According to PET-MAD-S 1.6 (machine-learned potential), monoclinic Mg2CdZnS4 (space group Cm, #8) (remark: without LO-TO splitting) has a top zone-centre optical mode of 357 cm-1.
According to DFT-PBEsol, trigonal Pb7Si (space group P3m1, #156) has an average volume per atom of 38.0 A^3/atom.
Experimentally, unstrained MnNi3 (Cu3Au type, Pm-3m) has a saturation moment per atom of 1.1 μB (0 K, ordered state). According to DFT-PBE, L12 MnNi3 (space group Pm-3m, #221) (-2.25% biaxial strain in the (001) plane, other dimensions held) has a magnetic moment per atom of 1.19 μ_B/atom.
According to DFT-PBE, tetragonal HfZrSi2O8 (space group I-4m2, #119) (remark: doubtful: it includes the strain energy of another functional's geometry) has a formation enthalpy of -3.12 eV atom⁻¹.